DFT results

DD-r²SCANH with spin-orbit coupling gives Tl<sub>6</sub>Si<sub>2</sub>O<sub>7</sub> [No. 147] a difference between the lowest direct and fundamental band gaps (E<sub>dir</sub> − E<sub>g</sub>) in DD-r2SCANH of 0.02 eV.
DD-r²SCANH predicts that RbErS<sub>2</sub> [No. 166] (remark: 4f levels left out) has a difference between the lowest direct and fundamental band gaps (E<sub>dir</sub> − E<sub>g</sub>) in DD-r2SCANH of 0.82 eV.
DD-r²SCANH with spin-orbit coupling gives zirconium trisulfide [No. 11] a difference between the lowest direct and fundamental band gaps (E<sub>dir</sub> − E<sub>g</sub>) in DD-r2SCANH of 0.09 eV.
DD-r²SCANH with spin-orbit coupling predicts that HgP<sub>2</sub> [No. 96] has a difference between the lowest direct and fundamental band gaps (E<sub>dir</sub> − E<sub>g</sub>) in DD-r2SCANH of 0.11 eV.
DD-r²SCANH with spin-orbit coupling predicts that Rb2UO4 [I4/mmm] has a difference between the lowest direct and fundamental band gaps (E<sub>dir</sub> − E<sub>g</sub>) in DD-r2SCANH of 0.46 eV.
DD-r²SCANH with spin-orbit coupling predicts that Li<sub>2</sub>HgSnSe<sub>4</sub> [No. 7] has a difference between the lowest direct and fundamental band gaps (E<sub>dir</sub> − E<sub>g</sub>) in DD-r2SCANH of 0.00 eV.
DD-r²SCANH gives MgAlSiN<sub>3</sub> [No. 9] a difference between the lowest direct and fundamental band gaps (E<sub>dir</sub> − E<sub>g</sub>) in DD-r2SCANH of 0.03 eV.
DD-r²SCANH predicts that SOF2 [P21/c] has a difference between the lowest direct and fundamental band gaps (E<sub>dir</sub> − E<sub>g</sub>) in DD-r2SCANH of 0.06 eV.
DD-r²SCANH with spin-orbit coupling gives Cu<sub>2</sub>Ga<sub>2</sub>Te<sub>3</sub>Se [No. 5] a difference between the lowest direct and fundamental band gaps (E<sub>dir</sub> − E<sub>g</sub>) in DD-r2SCANH of 0.00 eV.
DD-r²SCANH with spin-orbit coupling predicts that sodium triniobate [No. 72] has a difference between the lowest direct and fundamental band gaps (E<sub>dir</sub> − E<sub>g</sub>) in DD-r2SCANH of 0.06 eV.
DD-r²SCANH with spin-orbit coupling gives ordered Mg<sub>0.75</sub>Hg<sub>0.25</sub>S [No. 215] a difference between the lowest direct and fundamental band gaps (E<sub>dir</sub> − E<sub>g</sub>) in DD-r2SCANH of 0.00 eV.
DD-r²SCANH with spin-orbit coupling predicts that Rb<sub>2</sub>SeCl<sub>4</sub> [No. 139] has a difference between the lowest direct and fundamental band gaps (E<sub>dir</sub> − E<sub>g</sub>) in DD-r2SCANH of 0.05 eV.
DD-r²SCANH with spin-orbit coupling predicts that SrLa2Sc2O7 [I4/mmm] has a difference between the lowest direct and fundamental band gaps (E<sub>dir</sub> − E<sub>g</sub>) in DD-r2SCANH of 0.07 eV.
DD-r²SCANH with spin-orbit coupling predicts that LaMoO4 [P21/c] has a difference between the lowest direct and fundamental band gaps (E<sub>dir</sub> − E<sub>g</sub>) in DD-r2SCANH of 0.06 eV.
DD-r²SCANH with spin-orbit coupling gives PtSnSe [No. 198] a difference between the lowest direct and fundamental band gaps (E<sub>dir</sub> − E<sub>g</sub>) in DD-r2SCANH of 0.34 eV.
DD-r²SCANH with spin-orbit coupling gives CsNa<sub>3</sub>Li<sub>12</sub>Si<sub>4</sub>O<sub>16</sub> [No. 87] a difference between the lowest direct and fundamental band gaps (E<sub>dir</sub> − E<sub>g</sub>) in DD-r2SCANH of 0.09 eV.
DD-r²SCANH with spin-orbit coupling predicts that La<sub>2</sub>ZnO<sub>4</sub> [No. 62] has a difference between the lowest direct and fundamental band gaps (E<sub>dir</sub> − E<sub>g</sub>) in DD-r2SCANH of 0.04 eV.
DD-r²SCANH with spin-orbit coupling predicts that ordered ZnTe<sub>0.5</sub>S<sub>0.5</sub> [No. 122] has a difference between the lowest direct and fundamental band gaps (E<sub>dir</sub> − E<sub>g</sub>) in DD-r2SCANH of 0.00 eV.
DD-r²SCANH with spin-orbit coupling predicts that Ba3GeO4 [Pmn21] has a difference between the lowest direct and fundamental band gaps (E<sub>dir</sub> − E<sub>g</sub>) in DD-r2SCANH of 0.00 eV.
DD-r²SCANH with spin-orbit coupling gives Ag<sub>3</sub>Cd<sub>2</sub>F<sub>7</sub> [No. 36] a difference between the lowest direct and fundamental band gaps (E<sub>dir</sub> − E<sub>g</sub>) in DD-r2SCANH of 0.09 eV.
DD-r²SCANH with spin-orbit coupling gives Mg<sub>2</sub>ZnSeS<sub>2</sub> [No. 36] a difference between the lowest direct and fundamental band gaps (E<sub>dir</sub> − E<sub>g</sub>) in DD-r2SCANH of 0.00 eV.
DD-r²SCANH with spin-orbit coupling gives Ag<sub>2</sub>Ti<sub>4</sub>O<sub>9</sub> [No. 12] a difference between the lowest direct and fundamental band gaps (E<sub>dir</sub> − E<sub>g</sub>) in DD-r2SCANH of 0.02 eV.
DD-r²SCANH with spin-orbit coupling predicts that Sr2GaTaO6 [I4/m] has a difference between the lowest direct and fundamental band gaps (E<sub>dir</sub> − E<sub>g</sub>) in DD-r2SCANH of 0.00 eV.
DD-r²SCANH with spin-orbit coupling gives K2Cu2ZrTe4 [Fmm2] a difference between the lowest direct and fundamental band gaps (E<sub>dir</sub> − E<sub>g</sub>) in DD-r2SCANH of 0.00 eV.